DFT results

Calculations on the AlB2-type terbium diboride (10-11) surface (9.0 Å film) with MACE-MPA-0 (machine-learned potential) yield a surface energy γ of 1.57 J/m².
Calculations on the tetragonal CuTiHf (100) surface (P4/nmm, tetragonal) (7.6 Å film) with r²SCAN yield a WF of 3.47 eV.
With LDA (VWN), we obtain for a sheet of Ni5GeS2 (I4/mmm) (2 layers) a DOS within ~0.2 eV of E_F of 0.614 states/eV per atom.
Calculations on LaNiCuGa (R3m) with PBEsol yield a DOS within ~0.4 eV of E_F of 0.706 states/eV per atom.
Calculations on neutral V_Ta (site 4 of 4) in monoclinic NbTa4Hf3C8 (Cm, monoclinic) (48-atom cell, from the pure elements) with PBEsol yield an E_f of 4.99 eV.
Calculations on tetragonal Hg3CdSe4 (I-42m, tetragonal) with r²SCAN yield a lattice parameter along the a axis of 6.219 angstrom and a c-axis lattice parameter of 12.18 angstrom.
Calculations on triclinic Co2Gd2BC3 (P1, triclinic) with PBEsol yield a crystallographic density D_x of 8.124 g cm⁻³, a mean nearest-neighbour distance of 1.845 angstrom, a lattice parameter along the a axis of 3.660 angstrom, a length of lattice vector b of 3.736 angstrom, a c-axis lattice parameter of 7.282 angstrom and an average C nearest-neighbor distance of 1.425 angstrom.
Calculations on Mo_Ru in tetragonal PtRuTa2 (I4/mmm, tetragonal) (1 in 8) with mBEEF yield a DOS within ~0.4 eV of E_F of 0.747 states/eV per atom.
Calculations on Mo_Sn in fluorite-type Sn2Pt (Fm-3m, cubic) (1 in 16) with BEEF-vdW (remark: doubtful: it includes the strain energy of another functional's geometry) yield a substitution energy of 1.73 eV.
Calculations on hexagonal Bi2SrO6 (P6_3/mcm, hexagonal) with r²SCAN yield a calculated max. energy gap near E_F of 1.653 eV and a calculated energy separation between the highest filled and lowest empty states of 1.653 eV. In experiments on Bi2SrO6 (P-31m), the optical gap is 1.93 eV (diffuse reflectance).
With MS1, we obtain for S_N (5-fold site) in monoclinic CoCaBaN2 (C2/m, monoclinic) (25% S) a DOS within ~0.4 eV of E_F of 0.202 states/eV per atom, a spin polarisation of the electronic states near the Fermi level of 10.13 %, a total spin moment per cell of 2.999 μB and a largest local spin magnetic moment μ_spin of 1.076 μB.
Calculations on the orthorhombic TiSc2O5 (001) surface (Cmcm, orthorhombic) (10.0 Å film) with LDA (remark: doubtful: it includes the strain energy of another functional's geometry) yield a surface energy γ of 1.06 J/m².